First-principles data

r2SCAN gives Ba8RuSi [P4/nmm] a mass per unit volume of 3.67 g/cm³, a decomposition energy (negative if stable) of -7 meV per atom, a cohesive energy per atom of 2.92 eV per atom and a DOS at E$_F$ of 0.54 per eV per atom.